DFT results

Al2CO [P-4m2] by PBE+D3(BJ) => atomic volume 11.1 A^3/atom
GeHf5N8 [I-4] by PET-OMat-S (machine-learned potential) => atomic volume 14.7 A^3/atom